PBEsol ΔSCF on r2SCAN+rVV10 geometries predicts that a C atom (in C2H5; bonded to 2 H and C, and to In of the surface) of the adsorbed product of the step ZnEt2 → ZnEt* + Et* on pristine InP (110) facet (coverage 0.68 per nm²) (remark: its lab check passed, but had no case like this; the product may have lower forms) has a C 1s BE (vs. E_vac of the adsorbate-free surface, one-point calibration to experiment) of 288.23 eV.